Crystal & Space group & Case & Method & Remark & Formation energy [eV per atom] \\
\hline
CdAgLaP2 & #156 & - & WC & doubtful: it includes the strain energy of another functional's geometry & -0.7 \\
AuAgTi2 & #10 & 4/4 SL & DFT (LDA) & doubtful: it includes the strain energy of another functional's geometry & -0.2 \\
Cr2HfZrTa2C6 & Pmm2 & 1 + 1 superlattice & DFT-r2SCAN & doubtful: it includes the strain energy of another functional's geometry & -0.6 \\
Al2BiGaO6 & #146 & 1/1 SL & DFT-PBEsol & - & -2.3 \\
Ba2Ag4Zn2SiGe & Pmm2 & 1 + 1 superlattice & PET-OMat-S (machine-learned potential) & doubtful: it relaxed to a cell whose proportions differ from the given one's by over 8% & -0.2 \\
CrVN & #162 & 2/2 SL & PET-OMat-S (machine-learned potential) & - & -0.7 \\
NiCuNb & #28 & 2/2 SL & TM & doubtful: it includes the strain energy of another functional's geometry & 0.0 \\
SnHgSrBa & #123 & 2/2 SL & DFT-PBEsol & - & -0.6 \\
NiVSi & #194 & - & DFT-PBEsol & - & -0.6 \\
Hf2Zr2C & P4mm & 2 + 2 superlattice & DFT-r2SCAN & - & -0.3 \\
ZrTa2NiSi4 & Pm & - & DFT-PBEsol & - & -0.5 \\
Ir3Nb & #194 & - & DFT-HSE06 & doubtful: it includes the strain energy of another functional's geometry & -0.8 \\